crystal, symmetry, case, theory, remark, average electron effective mass [m₀], measured
InGa3Al2N6, Cm, "+2% uniaxial strain along [010], other dimensions held", PBE, -, 0.17, -
21R-SiC, -, (10-10)-plane biaxial strain: +1.6%, WC, -, 0.45, "unstrained SiC (α, wurtzite, P63mc): electron mass 0.6 m_e"
alpha-GeSe, Pnma, [001] axis strained uniaxially by +1.5%, rSCAN, -, 0.26, -
ordered MoS1.75Se0.25, P3m1, (0001)-plane biaxial strain: -1.5%, GFN1-xTB (tight binding), doubtful: it relaxed to a cell whose proportions differ from the given one's by over 8%, 0.85, -
Ge3Si3N8, Pm, -1.5% uniaxial strain along [010], LDA, doubtful, 0.49, -
LaIn3B4O12, R32, -, PBE, -, 0.55, -
InSc3O6, Cm, -, LDA, -, 0.67, -
NaCuNb2O6, R3, -, PBE, doubtful, 1.44, -
ordered W0.25Mo0.75S2, P-6m2, (0001)-plane biaxial strain: -0.5%, PBE+D3(BJ), -, 0.56, -
Li2TiO3, C2/c, -, LDA, -, 0.88, -
RbAgS, I4/mmm, -, PBE, -, 0.48, -
B2Te3, R-3c, -, GLLB-SC, -, 0.24, -